First-principles data

compound, symmetry, case, theory, remark, result
Cs2PdCl4, P4/mmm, "Rb at the Cs position, 12.5% Rb", HSE06 hybrid DFT, -, cell length a 7.575 Å; length of lattice vector c 4.660 Å; average distance from the dopant site to its 8 nearest neighbors 3.482 Å; per-atom volume change ΔV/V0 -1.520 %
Ca2Pt3ZnSi4, C222, "Ge at the Si position (site 1 of 3), 1 in 12", r2SCAN meta-GGA, -, cell length a 5.882 Å; lattice parameter b 5.903 Å; length of lattice vector c 10.10 Å; average distance from the dopant site to its 4 nearest neighbors 2.490 Å; per-atom volume change ΔV/V0 0.684 %
Ti4Ga5Sn, P4/m, -, r2SCAN meta-GGA, -, cell length a 6.358 Å; length of lattice vector c 4.012 Å
In3Ga5P8, Pmm2, -, DFT (PBEsol), -, cell length a 3.951 Å; lattice parameter b 7.908 Å; length of lattice vector c 11.24 Å
Ni2Ge, P63/mmc, "Fe at the Ni position (11-fold site), 1 in 24", r2SCAN meta-GGA, -, cell length a 3.988 Å; length of lattice vector c 5.031 Å; average distance from the dopant site to its 11 nearest neighbors 2.538 Å; per-atom volume change ΔV/V0 0.360 %
CaLa2As2, P4/mbm, -, r2SCAN meta-GGA, -, cell length a 8.146 Å; length of lattice vector c 4.212 Å; theoretical density 5.558 g/cm3; average nearest-neighbour interatomic distance 3.057 Å; shortest interatomic distance d_min 3.052 Å
TiTaSb, I4/mmm, -, r2SCAN meta-GGA, -, cell length a 4.034 Å; length of lattice vector c 14.33 Å; theoretical density 9.982 g/cm3; average nearest-neighbour interatomic distance 2.813 Å; shortest interatomic distance d_min 2.793 Å
GeSb4S7, P21/m, "Cl at the S position (site 6 of 7), 1 in 28", r²SCAN+rVV10, -, cell length a 11.30 Å; lattice parameter b 3.874 Å; length of lattice vector c 13.94 Å; average distance from the dopant site to its 3 nearest neighbors 2.864 Å; per-atom volume change ΔV/V0 0.569 %
PbAl2TiO6, C2/c, -, HSE06 hybrid DFT, -, cell length a 8.715 Å; lattice parameter b 11.09 Å; length of lattice vector c 6.132 Å
K2YSbSe4, P2/m, "I substituting for Se (next to 1 Sb and 2 Y), 1 in 16", r2SCAN meta-GGA, -, cell length a 7.364 Å; lattice parameter b 4.325 Å; length of lattice vector c 7.966 Å; average distance from the dopant site to its 3 nearest neighbors 3.258 Å; per-atom volume change ΔV/V0 3.101 %
GaAl3N4, P-1, -, r2SCAN meta-GGA, -, cell length a 2.888 Å; lattice parameter b 5.002 Å; length of lattice vector c 9.581 Å
TiNbZn4, F-43m, "Ag substituting for Zn, 1 in 16", r2SCAN meta-GGA, -, cell length a 7.094 Å; average distance from the dopant site to its 6 nearest neighbors 2.545 Å; per-atom volume change ΔV/V0 1.358 %
Cs3RbAg2Bi2, Pm, "K at the Cs position (site 1 of 3), 16.7% K", HSE06 hybrid DFT, -, cell length a 7.207 Å; lattice parameter b 6.899 Å; length of lattice vector c 7.234 Å; average distance from the dopant site to its 15 nearest neighbors 4.194 Å; per-atom volume change ΔV/V0 -2.285 %
As3Se4, C2/m, -, r²SCAN+D3(BJ), doubtful: a reported test of magnetic order or of stability may not show what is said of it, cell length a 7.220 Å; lattice parameter b 3.675 Å; length of lattice vector c 12.69 Å
Au2Cu2Sn, P4/mbm, "Al at the Sn position, 1 in 6", r2SCAN meta-GGA, -, cell length a 6.903 Å; length of lattice vector c 3.394 Å; average distance from the dopant site to its 4 nearest neighbors 2.684 Å; per-atom volume change ΔV/V0 -1.463 %
Y3ZnGa2, -, "(110)-cut slab, about 10 Å thick", DFT (PBEsol), -, cell length a 4.954 Å; lattice parameter b 10.70 Å; average nearest-neighbour interatomic distance 3.004 Å; thickness t measured between outermost atomic centres 7.588 Å